DFT results

At the r2SCAN+rVV10 level, monoclinic Rh1 Sr3 Zn3 (C2/m) shows a density of 5.01 g/cm³, a formation energy ΔE$_{cp}$ relative to the most competing phases of 17 meV per atom, a cohesive energy per atom of 2.66 eV atom⁻¹ and a density of states at the Fermi energy of 0.61 per eV per atom.